DFT results

Task: estimate the r2SCAN+rVV10//rev-vdW-DF2 result for a Ni₂Si(102) slab (#62) (outer planes as cut: Ni/Ni2/Ni/Ni at depths of 0.0/0.5/0.7/0.8 Å, axes: 5.0 × 3.7 × 7.0 Å) (remark: not checked against measurements).
Answer: surface energy σ (at mid-range chemical potentials) 3.19 J/m2

Q: What does DFT-HSE06 give for a pair made of a P vacancy and the H interstitial in InP (lowest formation energy configuration for each q)?
A: The defect relaxation volume for q = 0 is -14.5 Å^3, the lowest (most negative or least positive) strain derivative of the formation energy among defect orientations, (001) biaxial tension, q = 0 is -9 meV/%, the upper bound over defect orientations of the formation energy change per unit tensile biaxial strain in the (001) plane, defect charge 0 is 193 meV/%, the strain derivative of the defect formation energy for uniaxial stress along [110] (tensile strain positive), charge state 0, minimum over defect orientations is -5 meV/% and the strain sensitivity of the defect formation energy under [110] uniaxial tensile stress, signed maximum over orientations (q = 0) is 109 meV/%.

Task: estimate the HSE06 ΔSCF on r2SCAN+rVV10 geometries result for a C atom (in C2H6Si; bonded to 3 H and Si; one of 2 alike) of the adsorbed product of the step O-H* + O-SiMe2(NMe2)* → (O)2SiMe2* + HNMe2 (earlier: SiMe2(NMe2)2 binds at O-H and loses NMe2 as HNMe2) on hydroxylated α-Al2O3(0001), with 15.3 bridging OH per nm² (coverage 0.73 per nm²) (remark: its lab check passed, but had no case like this; the product may have lower forms).
Answer: E_B(C 1s) (adsorbate-free surface E_vac = 0, calibrated to one experimental line) 288.15 eV

Q: What does RPBE give for sigma-9 (114)[11̄0] symmetric tilt grain boundary in bcc W containing P (one impurity atom per 0.85 nm²) (remark: only its sign in r2SCAN was checked against measurements)?
A: The change in ideal work of separation per segregant atom, Rice-Wang thermodynamic model, segregant remaining at its as-fractured site (negative if embrittling) is -1.17 eV.

Q: What does B3LYP-D4/C-PCM give for the first transition state in the aqueous cleavage of the Si-H bond of Si(OSiH3)3-H (a cluster model of silicon's native oxide) by H3PO4 (3 further explicit waters, etchant at 1 mol/L, associative path; at this point: Si-O forms and H transfer)?
A: The internuclear distance of the scissile Si–H bond to the leaving group is 1.470 Å, the abs(ν_imag) is 539 cm-1, the Si···O distance for the bond being formed is 1.962 Å and the ∠(incoming group···central atom–leaving group) is 83 degrees.

Task: estimate the ωB97M-V/SMD//B3LYP-D4 result for the third transition state in the aqueous cleavage of the Si-N bond of Si(NH2)3-NH2 (a cluster model of silicon nitride) by HF with H3O⁺ (3 further explicit waters, etchant at 1 mol/L, its parts already together, associative path; at this point: 2 H transfers).
Answer: Si-N Wiberg bond order (bond to the leaving group) 0.48, central Si atomic charge (IAO) 1.76 e and IAO partial charge of the leaving nitrogen atom -0.77 e

Task: estimate the rev-vdW-DF2 result for the reaction Ru(acac)* + O* → Ru* + CH3C(O)2CHC(CH3)O* on Ru(10-15) (acac: acetylacetonate) (remark: this method puts whole depositions too far uphill).
Answer: reaction energy at infinite separation of the adsorbed species 0.81 eV

Task: estimate the PBEsol + Boltzmann transport with a constant relaxation time result for LaNi (#63) (r2SCAN-relaxed structure, a < c < b) (remark: the same calculation in r2SCAN missed its lab check on Hall coefficients for a constant mean free path; so anisotropic that a polycrystal's value can lie far from the mean).
Answer: ordinary Hall coefficient R_0 at 295 K in a weak field parallel to a (negative for electron-like carriers) -2.15 ×10⁻¹⁰ m³/C, ordinary Hall coefficient R_0 at 295 K in a weak field parallel to b (negative for electron-like carriers) 0.032 ×10⁻¹⁰ m³/C, 295 K low-field ordinary Hall coefficient (B along c, electrons negative, holes positive) -1.00 ×10⁻¹⁰ m³/C and direction-averaged ordinary low-field Hall coefficient R_H at 295 K (negative for electrons) -1.04 ×10⁻¹⁰ m³/C

Task: estimate the r2SCAN+rVV10 result for HfO₂:(Ga,Nb) in the polar Pca2₁ phase, on 12.5% and 12.5% of cation sites respectively (unstressed, a single quasi-random Hf₂₄Ga₄Nb₄O₆₄ supercell, uniform P reversal in which polar and spacer layers trade places) (remark: this method missed its lab check; real films switch at far lower fields).
Answer: intrinsic switching field from the maximum slope of the energy path, forward 10.2 MV/cm and intrinsic coercive field from the maximum slope of the switching path, backward 7.0 MV/cm

Q: What does HSE06+rVV10 on r2SCAN+rVV10 geometries give for single Pt atom on freestanding 1H-MoSe₂ monolayer with one Se vacancy in the top Se layer (remark: the same calculation in r2SCAN+rVV10 missed its lab check)?
A: The maximum binding energy over all sites, relative to the free atom (positive = bound) is 5.82 eV, the relative energy of the permeation transition state (reference: isolated atom) is -1.58 eV, the energy at the most stable site relative to an adatom on the pristine sheet is -2.98 eV and the transition-state energy for passing through the sheet, relative to an adatom on the pristine sheet is 1.26 eV.

Task: estimate the DFT-HSE06 result for a pair made of Hf incorporated on the In sublattice and interstitial O in InGaZnO₄ (#10) (Ga and Zn ordered in rows, charge 0, spin 1/2, on the In site with 6 O at a mean 2.19 Å, about Cs symmetry, nucleus: Hf with 7 O at 2.08 to 2.19 Å, part of the defect, 2.08 Å from the atom with the most spin) (remark: this charge is never the stable one; the isotropic part lacks core polarization).
Answer: ¹⁷⁷Hf Fermi contact hyperfine interaction -28.8 MHz and b(¹⁷⁷Hf) in A∥ = a + 2b -0.94 MHz

Task: estimate the r2SCAN + dilute-defect thermodynamics result for Al_Li–Li_i defect pair in Al₃Li (#221) (lowest-energy configuration found) (remark: not checked against measurements).
Answer: effective formation energy at 300 °C in the stoichiometric crystal 2.36 eV, Arrhenius formation energy at 300 °C in Al-rich material (0.2 at.% excess Al) 2.33 eV and Arrhenius formation energy at 300 °C in Li-rich material (0.2 at.% excess Li) 2.39 eV

Q: What does ωB97M-V//ωB97X-D3(BJ) give for electron-impact ion-pair formation of Re⁺ and O⁻ from gas-phase ReO (remark: not checked against measurements; a ground state's spin is unsure; lacks the spin-orbit correction)?
A: The thermochemical threshold E_th(0 K) is 11.24 eV.

Task: estimate the PBEsol + dilute-defect thermodynamics result for interstitial Si in LuSi (#63) (lowest-energy non-dumbbell interstitial found, in an open site) (remark: not checked against measurements).
Answer: effective formation energy at 300 °C in the stoichiometric crystal 3.11 eV, Arrhenius formation energy at 300 °C in Lu-rich material (0.2 at.% excess Lu) 5.38 eV and Arrhenius formation energy at 300 °C in Si-rich material (0.2 at.% excess Si) 1.84 eV

Q: What does r2SCAN-D4//ωB97X-D3(BJ) give for the gas-phase dissociative ionization e⁻ + Ir(acac)(C2H4) → Ir(acac) + C2H4⁺ + 2 e⁻ (acac: acetylacetonato) (remark: not checked against measurements)?
A: The thermochemical threshold E_th(0 K) is 12.77 eV.

Q: What does PBEsol ΔSCF on r2SCAN+rVV10 geometries give for an As atom (bonded to 3 H, and to Rh of the surface) of intact adsorbed AsH3 on bare Rh(111) surface (adsorbed at an areal density of 1.01/nm²) (remark: its lab check passed, but had no case like this; its calibration, in a metal, may not carry over; at best metastable, as a reacted form is lower)?
A: The BE(As 3d5/2) relative to the Fermi edge with single-line experimental calibration is 42.36 eV.

Task: estimate the DFT-PBEsol result for interstitial O at the asymmetric 40.5° grain boundary (5 -14 3)/(-5 -13 6) (Σ23) in bcc Mo (site ranked 36 of 86 from the most stable by a learned potential, 0.66 solute atoms per nm²) (remark: not checked against measurements).
Answer: segregation energy E_seg, referenced to the lowest-energy site in bulk Mo (negative means segregation is favorable) -1.70 eV

Task: estimate the r2SCAN on HSE06 geometries result for a pair made of Ga incorporated on the Si sublattice and N incorporated on the O sublattice in alpha-quartz SiO₂ (#154) (charge -1, spin 1/2, about C1 symmetry, nucleus: O with 1 Si at 1.57 Å and 1 Ga at 1.81 Å, 2.96 Å from the atom with the most spin).
Answer: ¹⁷O quadrupole coupling constant -4.32 MHz and spin-up minus spin-down electron count in the atom's Voronoi cell 0.015 electrons

Task: estimate the DFT-r2SCAN result for the Co adatom on Si-terminated fluorite CoSi2(111) (ideal bulk truncation, energetically most favorable termination) (remark: not checked against measurements; a lower form of the defect may exist; this ideal face wouldn't be stable in equilibrium).
Answer: effective energy of formation at 300 °C with respect to the bulk stoichiometric crystal 0.55 eV

Task: estimate the DFT-HSE06 result for the C–vacancy pair in Si (charge -1, spin 1/2, about Cs symmetry, nucleus: Si with 4 Si at 2.34 to 2.38 Å, 5.91 Å from the atom with the most spin, mean of 2 alike) (remark: the isotropic part lacks core polarization).
Answer: isotropic hyperfine interaction with the ²⁹Si nucleus -17.8 MHz and ²⁹Si anisotropic hyperfine parameter b (with A∥ = a + 2b) -3.40 MHz

Task: estimate the HISS result for a Si dangling bond (backed by three Si, a model of the Pb1 centre) near the interface of SiO₂ on Si(001), model 3 (1.0 Å into the Si from interface 1, total charge +1, reaction: Si-H → bare Si + H in a nearby bond) (remark: one path at one site in one model; the same calculation in HSE06 missed its lab check).
Answer: energy of the transition state relative to the neutral passivated site alone and a hole at the valence edge of Si 2.20 eV and energy of the final state relative to the neutral passivated site alone and a hole at the valence edge of Si 1.57 eV

Q: What does r2SCAN+rVV10 give for aluminum-doped HfO₂, monoclinic P21/c polymorph, 6.25% cation-site substitution, 1.56% of O sites vacant as compensation (polar-phase (001) in-plane lattice, ε_∥ = 0%, this phase in its lowest-energy epitaxial orientation, single quasirandom Hf₃₀Al₂O₆₃ supercell) (remark: not checked against measurements)?
A: The one third of the trace of the static dielectric tensor at fixed strain is 17.1, the out-of-plane static permittivity at fixed strain, long axis along the film normal and twofold axis in plane is 14.6, the average high-frequency dielectric constant ε_∞ is 4.50, the lowest principal low-frequency permittivity at constant strain, electronic plus ionic is 14.3, the intermediate principal static dielectric constant at constant strain is 18.2 and the ε_max^S (static, largest principal value) is 18.8.

Task: estimate the scalar-relativistic PBE0 result for the C–Tc pair (neutral atoms, isolated) (lowest electronic state found, relative to the separated-atom limit) (remark: not checked against measurements).
Answer: pair potential V(r) at r = 0.15 Å 8531.6 eV, pair potential V(r) at r = 0.2 Å 5018.8 eV, pair potential V(r) at r = 0.25 Å 3214.8 eV, pair potential V(r) at r = 0.3 Å 2118.7 eV, pair potential V(r) at r = 0.35 Å 1439.3 eV and pair potential V(r) at r = 0.4 Å 1009.0 eV

Task: estimate the DFT-r2SCAN result for interstitial boron at the commensurate interface between tetragonal-phase MoSi₂(110) and silicon-terminated 3C-SiC(111) (0.71 nm² of interface per solute atom, surface cell ratio 4:9, relative rotation 0.1°, residual SiC strain -2% / -2.3%) (remark: this method missed its lab check; an idealized interface, with no sites tried inside the SiC; a lower, rearranged form isn't counted; includes a transfer of charge that parted faces wouldn't have).
Answer: change in ideal work of separation per segregant atom, Rice-Wang thermodynamic model, segregant on the SiC fracture surface (negative if embrittling) -1.30 eV and segregation-induced change in W_sep per unit area (solute staying on the SiC fracture surface) -0.29 J/m2

Task: estimate the DFT-HSE06 result for wurtzite Ga0.75Sc0.25N with Al on 25% of the cation sites (stress-free, one quasi-random Ga24Sc12Al12N48 cell) (remark: not checked against measurements).
Answer: a 3.256 Å and unit-cell parameter c 5.134 Å

Task: estimate the DFT-r2SCAN result for polar o-HfO₂ with 12.5% of the cations replaced by Gd and 3.12% of the O sites left vacant as compensation ((111) film, +2% biaxial strain, Hf₂₈Gd₄O₆₂ SQS cell, single domain, axis 1 = long axis, axis 3 ∥ P (fluorite reference)) (remark: not checked against measurements; the polar phase is strongly distorted).
Answer: elastic stiffness coefficient c44 (Voigt notation) 65 GPa, elastic stiffness coefficient c55 (Voigt notation) 36 GPa and elastic stiffness coefficient c66 (Voigt notation) 81 GPa

Q: What does r2SCAN-D4//ωB97M-V give for the gas-phase reaction Sr(OiPr)2 → SrH(OiPr) + Me2CO (remark: not checked against measurements; the saddle lies below the separated products)?
A: The Δ‡H at 298 K (one step) is 119.6 kJ mol⁻¹.

Q: What does ωB97X-V give for the product complex of the gas-phase ligand exchange MoF6 + Al(N(CH3)2)3 → Mo(N(CH3)2)F5 + Al(N(CH3)2)2F (in the singlet electronic state)?
A: The Al–F separation for the bond created by the reaction is 1.70 Å and the Mayer bond order of the new Al–F bond made by the reaction is 0.93.

Task: estimate the HSE06-D3(BJ)//r2SCAN+rVV10 result for trichloro(cyclopentadienyl)hafnium adsorbed on a-HfO₂ (6.7 OH/nm²) (lateral cell area: 1.19 nm²) (remark: not checked against measurements; one patch of a glass that a learned potential made).
Answer: energy change on adsorption of the intact molecule (negative if bound) -2.55 eV

Task: estimate the RPBE-D3//r2SCAN+rVV10 result for HBr adsorbed on a free sheet of graphene (coverage 0.77 per nm², intact) (remark: not checked against measurements).
Answer: ΔE_ads (negative means binding) -0.19 eV

Q: What does CCSD(T)//ωB97X-D3(BJ) give for the gas-phase dissociation GeH2Me2 → GeH2Me + CH3 (remark: not checked against measurements)?
A: The BDE(0 K) is 3.38 eV.

Q: What does ωB97X-D3(BJ) give for gaseous RhOF2⁻ (triplet, anion of: difluorooxorhodium)?
A: The distance between the rhodium and oxygen atoms is 1.703 Å, the distance from the Rh centre to the nearest ligand F atom is 1.949 Å, the largest Rh–F separation between centre and ligand is 1.974 Å, the F–Rh–F interatomic angle is 97 degrees, the smallest F–Rh–O bond angle is 109 degrees and the largest angle subtended at Rh by F and O is 154 degrees.